Computed values

Task: estimate the PBEsol result for NNi₂O₃Pr₂ [Fmmm].
Answer: magnetization M 0.41 μB per atom

Q: What does HSE06 give for Co₄Ni [I4/m] (remark: doubtful: the cell isn't fully relaxed)?
A: The magnetization M is 1.73 μB per atom.

Q: What does r2SCAN+rVV10 give for MnNbO₆Zn₂ [P1]?
A: The magnetization M is 0.40 μB per atom.

Task: estimate the r2SCAN result for Co3Ag [P-6m2].
Answer: magnetization M 1.38 μB per atom

Q: What does HSE06 give for a slab model of the (101̄0) surface of Ge₂Mn₃SiZr₃ (about 11 Å thick (on the ordered crystal's own axes), with Ga for the outermost Ge)?
A: The magnetization M is 0.98 μB per atom.

Q: What does HSE06 give for Mg2Cu2HfSiO8 [C2/m]?
A: The magnetization M is 0.14 μB per atom.

Task: estimate the r2SCAN result for Ag₃AuGa₂Ti₂ [P4mm].
Answer: magnetization M 0.29 μB per atom

Q: What does r2SCAN give for GeMn₂Rh₃(112̄0) surface [P3̄m1] (4.2 Å film)?
A: The magnetization M is 1.59 μB per atom.

Q: What does HSE06 give for a slab model of the (100) surface of Rh₃Sn₄ (about 12 Å thick, with Co for the outermost Rh)?
A: The magnetization M is 0.25 μB per atom.

Q: What does HSE06 give for O₄SbV(001) surface [P2₁/c] (7.7 Å film) (remark: not the ground state)?
A: The magnetization M is 0.11 μB per atom.

Q: What does GAM give for Co₅Ga₂Mn [I4/mmm]?
A: The magnetization M is 1.25 μB per atom.

Q: What does PBEsol give for BaMnO₆SrZr [F4̄3m] (remark: not the ground state)?
A: The magnetization M is 0.30 μB per atom.